DFT results

[r2SCAN] MnGaGe (#129), In at the Ge position (In_Ge), substitution level 1/8 (remark: doubtful): net spin magnetisation per cell = 26.2 μB
[LDA] willemite (Zn2SiO4), Au at the Zn position (Au_Zn) (site 1 of 2), substitution level 1/12: net spin magnetisation per cell = 1 μB, maximum site-projected spin moment = 0.413 μB
[SOGGA11] Mg2SiO4 (P-3m1), In substituting for Si, 12.5% In: net spin magnetisation per cell = 0.999 μB, maximum site-projected spin moment = 0.205 μB
[PBEsol] BaLaF5 (#15), neutral F vacancy (V_F) (3-fold site), cell size N_atoms = 28: net spin magnetisation per cell = 1 μB, maximum site-projected spin moment = 0.094 μB
[PBEsol] Rb2CdNiF6 (Fm-3m), neutral Cd-on-Ni antisite, 40-atom cell (remark: not the ground state): net spin magnetisation per cell = 6 μB, maximum site-projected spin moment = 1.660 μB
[PBEsol] GeSi13 (#160), neutral Si vacancy (V_Si) (site 9 of 13), cell size N_atoms = 42 (remark: doubtful: a label or description may not fit the structure that was computed): net spin magnetisation per cell = 0.222 μB, maximum site-projected spin moment = 0.023 μB
[PBEsol] BaMg2Sb2 (#139), neutral Sb vacancy (V_Sb), cell size N_atoms = 45 (remark: doubtful): net spin magnetisation per cell = 0.240 μB, maximum site-projected spin moment = 0.014 μB
[SCAN+rVV10] BaCu2O2 (#141), Cs at the Ba position (Cs_Ba), substitution level 1/6: net spin magnetisation per cell = 0.999 μB, maximum site-projected spin moment = 0.151 μB